MgVO3 in Cmcm (+1.6% biaxial strain in the (100) plane) was studied in revTPSS, where its total magnetic moment per atom equals 0.2 μB/atom.
NbTl$_{2}$FrS$_{4}$ in I$\bar{4}$2m, No. 121 (uniaxially strained by +1.6% along [110], zero transverse strain) was studied in rev-vdW-DF2, where its calculated band-gap energy equals 2.5 eV.
ordered PbS0.25Se0.25Te0.5 in P3m1, trigonal was studied in GGA-PBEsol (remark: without LO-TO splitting), where its highest phonon wavenumber at q = 0 (without LO–TO splitting) equals 182 cm⁻¹.
Cd$_{2}$BaTl$_{2}$O$_{4}$ in C2/m, No. 12 was studied in GGA-PBEsol, where its harmonic average of the effective mass of holes over crystal directions equals 0.798 m0, its arithmetic mean of the Voigt and Reuss shear moduli equals 19.10 GPa, its polycrystalline Young's modulus (Hill) equals 48.63 GPa, its ν (Hill average) equals 0.274 and its polycrystalline longitudinal sound velocity equals 2.785 km/s.
Within GGA-PBEsol, LiAgF2 in P63/mmc (remark: without LO-TO splitting) is found to have a highest phonon wavenumber at q = 0 (without LO–TO splitting) of 560 cm⁻¹.
AlInBeTeSe$_{3}$ in P1, No. 1 (at p = 6 GPa) was studied in r²SCAN (remark: without LO-TO splitting), where its highest phonon wavenumber at q = 0 (without LO–TO splitting) equals 514 cm⁻¹.
Within OFR2, LiZr$_{2}$Mg$_{2}$ in I4/mmm, No. 139 is found to have a heat of formation of 0.2 eV/atom.
FeB-type HfB in Pnma, No. 62 was studied in BEEF-vdW, where its density of states N(E) averaged over approximately E$_{F}$ ± 0.2 eV equals 0.436 states/eV per atom.
Within r²SCAN, TiZr$_{3}$Si$_{4}$ in Cm, No. 8 is found to have a heat of formation of -0.9 eV/atom.
Within PET-OMat-S (machine-learned potential), NiRu$_{2}$W in P4/mmm, No. 123 is found to have a volume per atom of 14 Å^3/atom.
Cd$_{2}$SSe in I4$_{1}$/amd, No. 141 (at p = 2 GPa) was studied in GGA-PBEsol, where its minimum optical phonon frequency ω$_{min}$ at the Γ point (imaginary modes negative) equals 46.07 cm⁻¹.
RhPdFeGe in F$\bar{4}$3m, No. 216 was studied in GGA-PBEsol, where its volume per atom equals 14 Å^3/atom.